Crystal & Symmetry & Method & Result \\
\hline
cubic Ba$_{2}$ScIrO$_{6}$ (barium scandium iridium oxide) & Fm$\bar{3}$m & PBE & volumetric mass density 7.33 g/cm³; formation energy with respect to competing phases -115 meV per atom; cohesive energy 5.78 eV/atom; density of states at the Fermi level 0.32 per eV per atom \\
monoclinic Cs$_{2}$BeSiO$_{4}$ & Cm & r²SCAN+rVV10 & shear modulus G 25 GPa; elastic modulus 64 GPa \\